Simulation summary

According to transition-state theory on ωB97M-V//r²SCAN+rVV10, the reaction O-Hf(NEtMe)3* + iPrOH → O-Hf(NEtMe)2(OiPr)* + HNEtMe (co-reactant's ligand exchange; following O-H* + Hf(NEtMe)4 → O-Hf(NEtMe)3* + HNEtMe; the grafted Hf is bonded to one O and one OH of the surface) on α-cristobalite SiO2(101) with 4.9 single silanols per nm² (1.63 nm² cell) (remark: r2SCAN+rVV10 missed its lab check on barriers; the products lie above the transition state) has a log10 of the rate constant of crossing the barrier in s⁻¹ (from the adsorbed state, 100 °C) of 9.7, a log10 of the rate constant of crossing the barrier in s⁻¹ (from the adsorbed state, 200 °C) of 10.4, a log10 of the rate constant of crossing the barrier in s⁻¹ (from the adsorbed state, 300 °C) of 10.8 and a log10 of the rate constant of crossing the barrier in s⁻¹ (from the adsorbed state, 400 °C) of 11.1. At the transition-state theory on rev-vdW-DF2//r²SCAN+rVV10 level, the reaction N-Ta(NMe2)4* + N2H4 → N-Ta(NMe2)3(NHNH2)* + HNMe2 (co-reactant's ligand exchange; following N-H* + Ta(NMe2)5 → N-Ta(NMe2)4* + HNMe2; the grafted Ta is bonded to one NH of the surface) on β-phase Si₃N₄(0001) at coverages of 6.0 NH₂ nm⁻² and 6.0 NH nm⁻² (1.50 nm² cell) (remark: r2SCAN+rVV10 missed its lab check on barriers; a higher saddle may lie on the way) shows a log10 of the rate constant of crossing the barrier in s⁻¹ (from the adsorbed state, 100 °C) of -2.8, a log10 of the rate constant of crossing the barrier in s⁻¹ (from the adsorbed state, 200 °C) of 0.4, a log10 of the rate constant of crossing the barrier in s⁻¹ (from the adsorbed state, 300 °C) of 2.5 and a log10 of the rate constant of crossing the barrier in s⁻¹ (from the adsorbed state, 400 °C) of 4.0. At the transition-state theory on r²SCAN+rVV10 level, the reaction O-H* + AlMeCl2 → O-AlCl2* + CH4 (first ligand exchange) on hydroxylated α-Al₂O₃(0001) slab carrying 15.3 bridging OH groups per square nanometre (1.37 nm² cell) (remark: this method missed its lab check on barriers) shows a log10 of the rate constant of crossing the barrier in s⁻¹ (from the adsorbed state, 100 °C) of 4.4, a log10 of the rate constant of crossing the barrier in s⁻¹ (from the adsorbed state, 200 °C) of 6.4, a log10 of the rate constant of crossing the barrier in s⁻¹ (from the adsorbed state, 300 °C) of 7.6 and a log10 of the rate constant of crossing the barrier in s⁻¹ (from the adsorbed state, 400 °C) of 8.5.